## trigonal HfZrCS in P-3m1, neutral sulfur vacancy, 32-site supercell, all Δμ = 0 relative to the elemental phases
DFT (r2SCAN) results
E_form: 4.53 eV

## rhombohedral SrHgO2 in R-3m, neutral antisite mercury on the strontium sublattice, 28-site supercell, all Δμ = 0 relative to the elemental phases
DFT (PBEsol) results
E_form: 6.03 eV

## Ga2Al4N5As in Cm, neutral N vacancy (site 3 of 5), 24-atom cell, from the pure elements
DFT (PBEsol) results
E_form: 2.18 eV

## Mg2Pd3Sb in P-3m1, neutral Pd-on-Mg antisite (site 1 of 3), 36-atom cell, from the pure elements
DFT (PBEsol) results
E_form: 0.91 eV

## monoclinic MnFeSi2 in P2_1, neutral hydrogen in an interstitial position, 32-site supercell, all Δμ = 0 relative to the elemental phases
hybrid DFT (HSE06) results
remark: doubtful: it includes the strain energy of another functional's geometry
E_form: 0.93 eV

## cubic Ti6PdIn in Pm-3, neutral indium vacancy, 32-site supercell, all Δμ = 0 relative to the elemental phases
MACE-MPA-0 (machine-learned potential) results
E_form: 2.73 eV

## cubic Cu3In7 in Im-3m, neutral antisite copper on the indium sublattice (4-fold site), Cu-rich limit, 40-atom supercell
SOGGA results
remark: doubtful: it includes the strain energy of another functional's geometry
E_form: 0.87 eV

## In4GaP2Sb3 in P1, neutral In vacancy (site 2 of 4), 30-atom cell, from the pure elements
PET-MAD-S 1.6 (machine-learned potential) results
E_form: 3.33 eV

## tetragonal LaAuN in P4/nmm, neutral gold vacancy, 24-site supercell, all Δμ = 0 relative to the elemental phases
DFT (PBEsol) results
E_form: 0.88 eV

## LaScPd2 in P4/mmm, neutral La-on-Pd antisite, 32-atom cell, from the pure elements
hybrid DFT (HSE06) results
remark: doubtful: it includes the strain energy of another functional's geometry
E_form: 3.08 eV

## trigonal Sr2LaFe3O9 in P-3m1, neutral iron vacancy (site 2 of 2), 45-site supercell, all Δμ = 0 relative to the elemental phases
r²SCAN+rVV10 results
E_form: 4.46 eV

## cubic AuBiAs in P2_13, neutral native bismuth interstitial, 24-site supercell, all Δμ = 0 relative to the elemental phases
DFT (r2SCAN) results
E_form: 2.78 eV